DFT results

* rhombohedral KIO3 (R3m): HSE lowest optical phonon at the zone centre (negative if imaginary) 80.97 cm⁻¹
* monoclinic Pb3ZnSeTe3 (Pm), on the lattice of Hg3ZnSeTe3: r²SCAN lowest optical phonon at the zone centre (negative if imaginary) 26.75 cm⁻¹
* half-Heusler TiNiSb: GGA-PBEsol resistivity at 300 K 51.6 μΩ cm
* orthorhombic KTlSeS (Ima2): r²SCAN mean distance from S to its 2 nearest neighbours 2.584 Å
* D019 Ti3In: PET-OMAD-S (machine-learned potential) lowest optical phonon at the zone centre (negative if imaginary) 44.69 cm⁻¹
* monoclinic AlAgCu2 (P2/m), on the lattice of NiAgCu2: r²SCAN resistivity at 300 K 4.8 μΩ cm
* rhombohedral Na2SnTeO6 (R3), -1% uniaxial strain along [0001]: GGA-PBEsol energy relative to the unstrained cell 0.330 meV/atom, uniaxial stress, positive in tension -0.805 GPa
* D022 VNi3 (I4/mmm), +2.25% shear strain between [100] and [001]: MEAM (force field) energy relative to the unstrained cell 1.987 meV/atom, shear stress 2.360 GPa
* hexagonal Zr3Ti3Ge2Si (P-62m): r²SCAN lattice constant a 7.044 Å, lattice constant c 3.759 Å, density 6.071 g/cm³, mean distance to the nearest neighbour 2.681 Å, mean distance from Ti to its 12 nearest neighbours 2.927 Å
* tetragonal SrCuSi (P4/nmm): GGA-PBEsol density of states within about 0.2 eV of the Fermi level 0.488 states/eV per atom, Drude plasma energy (mean over directions) 4.108 eV, Drude plasma energy (in the basal plane) 4.874 eV, Drude plasma energy (along c) 1.765 eV, resistivity times mean free path, ρλ (mean over directions) 15.92 10⁻¹⁶ Ω m², resistivity times mean free path, ρλ (in the basal plane) 11.34 10⁻¹⁶ Ω m²
* trigonal In4Al2PSb5 (P3m1), +3% biaxial strain in the (0001) plane: GAM calculated band gap 0.00 eV
* GaAlAsSb (R3m), -1% biaxial strain in the (0001) plane: MGGAC calculated smallest direct gap 0.736 eV
* triclinic Cs6B2AsP3 (P1): PBEsol+SOC calculated band gap 1.58 eV
* orthorhombic ordered Ga0.625Al0.375Sb0.5As0.5 (Amm2), -1.5% uniaxial strain along [100]: r²SCAN longest distance from Sb to its first shell of neighbours 2.636 Å, mean transverse strain 0.338 %
* cubic ScIr2Ga (Fm-3m), -1% biaxial strain in the (110) plane: SevenNet-l3i5 (machine-learned potential) (remark: without LO-TO splitting) highest zone-center phonon frequency 237 cm⁻¹
* L21 Co2MnGa, +1.6% uniaxial strain along [110]: HSE (remark: doubtful) lowest optical phonon at the zone centre (negative if imaginary) 169.1 cm⁻¹
* HgAs2O6 (P-31m): GLLB-SC calculated band gap 2.23 eV
* orthorhombic NbRuIrCu (Pmmm): LDA density of states within about 0.2 eV of the Fermi level 0.865 states/eV per atom, mean Fermi velocity 2.938 10⁵ m/s
* trigonal Rb3BrI2 (P-3m1): r²SCAN mean electron effective mass 0.36 electron masses
* W3Mo5 (C2): PET-OMAD-S (machine-learned potential) bulk modulus 274 GPa
* monoclinic CdPb3Sn2Te6 (Pm), at 3 GPa: HSEsol calculated band gap 0.00 eV
* orthorhombic Cu2In (Cmcm): HSE volume 15.4 Å³ per atom
* orthorhombic ordered RbTa0.5Nb0.5O3 (Imm2), on the lattice of K2TaNbO6: SOGGA calculated band gap 1.98 eV
* orthorhombic Nb5Mn (Cmmm): r2SCAN-L volume 16.9 Å³ per atom
* orthorhombic FeSeS (Pmn2_1): r²SCAN lowest optical phonon at the zone centre (negative if imaginary) 165.1 cm⁻¹, mean lattice thermal conductivity at 300 K 25.17 W/(m K), mean lattice thermal conductivity at 300 K with a single isotope of each element 27.92 W/(m K)
* tetragonal ordered Hg0.5Zn0.5Se0.25Te0.75 (P-4m2): Stillinger-Weber (force field) (remark: without LO-TO splitting) highest zone-center phonon frequency 299 cm⁻¹
* rhombohedral Ta5Si (R-3m): TM volume 17.5 Å³ per atom
* Ir2Au (Fd-3m): r2SCAN-L density of states within about 0.2 eV of the Fermi level 1.336 states/eV per atom, spin polarisation near the Fermi level -46.27 %, largest spin moment on one atom 0.570 μB
* orthorhombic ordered K0.75Rb0.25I (Cmmm): PET-MAD-S 1.6+D3(BJ) (machine-learned potential) formation energy -1.93 eV per atom
* rhombohedral YCd2AsO6 (R3): MACE-MPA-0 (machine-learned potential) volume 12.6 Å³ per atom
* tetragonal In2BiSb (P4mm): LDA volume 27.8 Å³ per atom
* geikielite (MgTiO3) (R-3), -4.5% uniaxial strain along [0001], other dimensions held: MS1 energy relative to the unstrained cell 19.98 meV/atom, uniaxial stress, positive in tension -13.66 GPa